First-principles data

Compound, Space group, Case, Functional, Remark, Result
"Sn-doped GaAs (F-43m, 8.1×10²⁰ cm⁻³, 3.7% of Ga sites substituted)", -, "periodic array of neutral dopants, at the undoped r2SCAN lattice, no spin-orbit coupling", r2SCAN meta-GGA, not checked against measurements, "valence-band shift ΔEv relative to the undoped crystal, aligned at the host cores -0.047 eV; Bloch character retained by the valence band edge 99 %; proportion of the VBM wavefunction residing on Sn 1.0 %; CBM shift upon doping, with host-core alignment -0.082 eV; band-unfolding weight of the CBM state 95 %; CBM weight on Sn 4.9 %"
gallium arsenide, No. 216, "As recoil, bonded to 4 Ga, 144-atom cell at 0 K, kicked along [1 0.08 0.09], 55° from pointing at a bonded neighbour, on a line that passes 1.5 Å from the Ga atom 4.5 Å ahead, one trajectory after a recoil of 14.3 eV", r²SCAN molecular dynamics, -, ΔE_pot at 676.28 fs (relative to the pristine crystal) 9.89 eV
HI adsorbed on Si-terminated HfSi(210) (axes b < c < a), -, -, optB88-vdW//rev-vdW-DF2, the same calculation in rev-vdW-DF2 missed its lab check, adsorbate binding energy (negative = attractive) -0.76 eV
the reaction Mo((CH3)3CN)2(N(CH3)2)2* + H* → Mo((CH3)3CN)2(N(CH3)2)* + HN(CH3)2* on Mo(110) precovered with 4.6 H per nm², -, 1.75 nm² cell, RPBE//rev-vdW-DF2, "the barrier may be too low, as DFT didn't follow the whole path; DFT didn't follow the whole path", "ETS − EIS, with the reactants adsorbed separately as the initial state 1.44 eV"
"initially clean, siloxane-terminated α-quartz SiO₂(0001) surface after adsorption of 4.9 HBr molecules per nm²", -, 1.44 nm² cell, r²SCAN+rVV10, "a rebuilt layer, which a real surface needn't reach", "avg. Bader partial charge prior to modification, surface Si binding 1 added Br 3.35 e; ⟨q_Bader⟩ after modification, surface Si coordinated by 1 added Br 3.24 e; average initial length of the Si–O back bonds left unbroken by the modification, for surface Si atoms that bond to 1 added Br 1.606 Å; mean d(Si–O) of intact back bonds, post-modification, surface Si with 1 added Br 1.608 Å"
a-InGaO (In:Ga = 2:1), -, "In atom (bonded to 5 O at 2.07 to 2.43 Å), defect-free, quenched sample 1", LAK on r²SCAN geometries, "such values missed their lab check, which had only other elements; a learned potential made the glass", quadrupole coupling constant C_Q of ¹¹⁵In -208 MHz
an isolated pair of neutral Ca and Cr atoms, -, "lowest electronic state found, relative to the separate atoms", scalar-relativistic PBE0, not checked against measurements, V(r = 1.1 Å) 45.67 eV; V(r = 1.2 Å) 29.76 eV; V(r = 1.3 Å) 19.45 eV; V(r = 1.4 Å) 12.84 eV; V(r = 1.5 Å) 8.740 eV; V(r = 1.6 Å) 6.183 eV
isolated neutral Tc–Ta atom pair, -, "lowest electronic state found, relative to the separate atoms", scalar-relativistic ωB97M-V, not checked against measurements, V(r = 0.8 Å) 612.0 eV; V(r = 0.9 Å) 358.0 eV; V(r = 1 Å) 210.6 eV
"In-Ga-Zn oxide (amorphous, 2:3:1 metal atomic ratio)", -, "O atom (bonded to 2 Ga and 1 Zn; 3.05 Å from the defect) at an O vacancy (charge +2; the missing O was bonded to 1 In and 2 Ga; nearest metals Ga at 2.2 Å, In at 2.3 Å, Ga at 2.4 Å, Ga at 3.4 Å and Zn at 3.5 Å)", r2SCAN meta-GGA, such values missed their lab check; a learned potential made the glass, ¹⁷O quadrupolar coupling constant C_Q 5.40 MHz; quadrupolar asymmetry parameter ηQ 0.29
bond scission of adsorbed AlH₃ that gives AlH₂* and H* on rhodium (111), -, -, RPBE//rev-vdW-DF2, this method puts whole depositions too far uphill; a bond is so stretched that an adsorbate may be little more than its pieces, energy of reaction with all species adsorbed separately -0.04 eV
surface reaction CH₃NH* → CH₂NH* + H* on the Si-terminated IrSi(011) surface (axes b < a < c), -, -, rev-vdW-DF2, not checked against measurements, energy of reaction with all species adsorbed separately 0.42 eV
Al₂O₃ glass, -, "reaction Al-O + H2 → Al-H + H-O of one molecule with one Al-O bond, lowest found in a search over such bonds", r²SCAN+rVV10, "barely checked against measurements; a learned potential made the glass; probably about 0.2 eV too low, to judge by coupled cluster on molecules; the search is unsure in glasses with a metal; includes a lasting rearrangement of the glass", transition state energy ETS (referenced to the free gas and pristine glass) 0.54 eV